DFT results

| Formula | System | Theory | Remark | Overall reaction energy per atom removed [eV] |
|---|---|---|---|---|
| alpha-AlF3 (01-12), 5-fold coordinated site | reaction Al* + 3 F* + PMe3(g) → Al vacancy + AlF3(PMe3)(g) at a top Al atom (originally bonded to 5 F), in-plane supercell area: 1.92 nm2 | ωB97M-V//r2SCAN+rVV10 | not checked against measurements | 3.93 |
| sixfold-coordinated site on ScF3(100) | reaction Sc* + 3 F* + 2 HCl(g) → Sc vacancy + ScFCl2(g) + 2 HF(g) at a top Sc atom (originally bonded to 6 F), in-plane supercell area: 1.62 nm2 | RPBE//r2SCAN+rVV10 | r2SCAN+rVV10 missed its lab check on which materials etch; includes a rearrangement of the surface; the vacancy's form may be peculiar to r2SCAN+rVV10 | 4.51 |
| surface-fluorinated wurtzite ZnO(10-10), θ(F) = 11.9 nm⁻² | reaction Zn* + 2 F* + 2 HNMe2(g) → Zn vacancy + Zn(NMe2)2(g) + 2 HF(g) at a top Zn atom (originally bonded to 4 F and 1 O), in-plane supercell area: 1.34 nm2 | rev-vdW-DF2//r2SCAN+rVV10 | r2SCAN+rVV10 missed its lab check on which materials etch; the last uptake includes an O atom's return to its site; the surface is metastable, as it has a lower form | 3.36 |
| InF3(01-12) | reaction In* + 3 F* + 2 Sn(acac)2(g) → In vacancy + InF(acac)2(g) + 2 SnF(acac)(g) at a top In atom (originally bonded to 6 F), 1.17 nm² cell | rev-vdW-DF2//r2SCAN+rVV10 | r2SCAN+rVV10 missed its lab check on which materials etch | 2.72 |